Simulation summary

According to r2SCAN, for the best-conducting or the mean polarisation, Sr2Mg15Hg2 [R-3m] has a lowest plasmon energy for the most conductive or the average polarisation of 10.11 eV.
At the r2SCAN+rVV10 level, NaF [Cmme] shows a net spin moment of 0.0 μB per atom.